First-principles data

Calculations on the (001) surface of Y5SiTe4 [I4/m] with r²SCAN (remark: on (001), N next to Y, H to Si and Y) yield an activation barrier E<sub>a</sub> for dissociative adsorption of NH<sub>3</sub>(g) calculated with the r2SCAN functional of 0.09 eV and a r2SCAN saddle-point energy for NH<sub>3</sub> dissociation of 0.09 eV.